Crystal, Symmetry, System, Theory, Result
LuSeH, P-6m2, -, HSE06, calculated band gap 2.2 eV
In₃BN₃P, P3m1, (112̄0) plane strained biaxially by -2%, r2SCAN, lattice constant a 3.412 Å; lattice constant c 11.28 Å; density 6.142 g/cm³; mean distance to the nearest neighbour 1.965 Å; shortest distance from In to its first shell of neighbours 2.108 Å; longest distance from In to its first shell of neighbours 2.138 Å
CuAl4GaO8, R3m, -, MACE-MPA-0 (machine-learned potential), energy of formation -2.6 eV/atom
BeCd₄Se₃Te₂, Imm2, -, PET-OMat-S (machine-learned potential), lowest optical phonon at the zone centre (negative if imaginary) 28.52 cm⁻¹